DFT (r2SCAN) gives NbAlBa2O6 (space group Fm-3m, #225) a density of 6.42 g cm⁻³, a signed distance to the hull of all other phases (positive above) of 11 meV atom⁻¹ and an energy of cohesion of 6.33 eV per atom.
r2SCAN+rVV10 predicts that CuCsH2S2(10-1) surface (space group P2_1/c, #14) has a valence band maximum below the vacuum level of 4.3 eV.
DFT (r2SCAN) gives PrNiP (space group P63/mmc) an enthalpy of formation of -1.2 eV per atom.
Our DFT code (PBE, 216 sites) gives NV⁻ in strained 3C-SiC (back-site C, ε = (−2, −2, 0)%) a ZFS parameter D of 1180 MHz, a rhombic fine-structure parameter E of 214 MHz, an isotropic hyperfine coupling of ¹³C at C1 of 57.6 MHz and a ¹³C dipolar hyperfine coupling b at C1 of 28.3 MHz.
VASP (PBEsol with hybrid band edges) predicts that lithium-doped ZnO with a dopant concentration of 10^20.3 cm⁻³, grown at 1300 °C with anion share 0.95 and a hydrogen partial pressure of 10^0 bar (remark: hydrogen from H2 or its compound with the anion, whichever gives it the lower chemical potential) has an acceptor depth of 0.400 eV.
r2SCAN+rVV10 gives MnCr(211) surface (space group Pm-3m, #221) an E_surf of 2.1 J/m^2.
Our DFT code (r2SCAN) gives MoSe2:Nb ([Nb] = 10^20.3 cm⁻³, growth temperature 700 °C, anion share 0.85) a log₁₀(p/cm⁻³) of 20.30, an acceptor depth of 0.0840 eV and a chemical-potential supersaturation of -0.113 eV.
DFT (r2SCAN) gives Rh3Ti6Y (space group P4/nmm, #129) an enthalpy of formation of -0.6 eV per atom.
Our DFT code (r2SCAN) gives GaSb:Cd ([Cd] = 10^18.82 cm⁻³, growth temperature 550 °C, anion share 0.45) (remark: an upper limit) a log10 of the compensating charge density in e/cm³ of 12.
r2SCAN+U predicts that CoK2O2 (space group Ibam, #72) has a maximum on-site magnetic moment of 2.44 Bohr magnetons, a saturation magnetic polarisation Js of 0.00 T and a min(E_non-FM) − EFM of -35.3 meV per magnetic atom.
Measurements on YSBr (Pmmn) find a density of 3.79 g/cm³ (FeOCl type, X-ray density). rev-vdW-DF2 gives YSBr (space group Pmmn, #59) a density of 3.80 g cm⁻³.
PBE with harmonic solubility and trapping predicts that H in Rh (c_Ir = 1000 ppm, T = 150 °C) has a log10 of the apparent Sieverts constant in mol m⁻³ Pa^(−1/2) of -2.98.